Calculated properties

DFT-r2SCAN run on Bi2Y5O6F9 (space group Pc) finished: total magnetic moment per atom = 0.00 Bohr magnetons per atom
r²SCAN+rVV10 run on VCu2Te2 (space group I-42d), (112) face (remark: may be polar) finished: surface energy σ = 0.63 J m-2
r²SCAN+rVV10 run on BiAs (space group Fm-3m) finished: modulus of elasticity in shear = 49 GPa, E = 119 GPa
DFT-r2SCAN run on BaCa2PN (space group P63/mmc) finished: V/N = 23.6 A^3/atom
r²SCAN+rVV10 run on ScCd6KTe8 (space group P-3m1) finished: total magnetic moment per atom = 0.00 Bohr magnetons per atom
r²SCAN with the coupling to phonons run on AgMg2B2 (space group R-3m), spin-orbit: if heavy finished: Sommerfeld coefficient γ (r2SCAN, SOC-corrected where applicable) = 4.90 mJ/(mol K²)
DFT-HSE06 run on Dy2Ge2O7 (space group Fd-3m) (remark: 4f levels left out) finished: calculated energy gap = 5.17 eV
r²SCAN, quasi-harmonic to first order run on PdTi6As (space group Pm-3) finished: direction-averaged linear expansion coefficient αL(300 K) computed with the r2SCAN functional = 9.7 ×10⁻⁶ K⁻¹, mean linear CTE (300–1000 K, r2SCAN) = 10.4 ×10⁻⁶ K⁻¹, mode-averaged Grüneisen parameter at 300 K calculated with the r²SCAN functional = 1.60, constant-volume thermal pressure coefficient at 300 K from the r2SCAN functional = 3.97 MPa/K